Formula  Space group  Method  Energy of formation [eV/atom]
Co₄SnS₈  F4̄3m  DFT (r2SCAN)  -0.46
(NH4)2NaCrF6  Fm-3m  r2SCAN+U  -1.67
KCo₂Se₂  I4/mmm  DFT (r2SCAN)  -0.60
CuInSnS₄ thiospinel  Imma  DFT (r2SCAN)  -0.59
Sr₃CuIrO₆  C2/c  DFT (r2SCAN)  -2.12
2H-AgInO₂  P6₃/mmc  DFT (r2SCAN)  -1.24
SrMgAsF  P4/nmm  DFT (r2SCAN)  -2.30
Cs₂Hg₃I₈·H₂O  Cm  r2SCAN+rVV10  -0.85
SrTe3O8  P42/m  DFT (r2SCAN)  -1.53
KLu₃F₁₀  P6₃mc  DFT (r2SCAN)  -4.24
BaPd2As2  I4/mmm  DFT (r2SCAN)  -0.85
Cu₂BeSiTe₄  I4̄2m  r2SCAN+rVV10  -0.17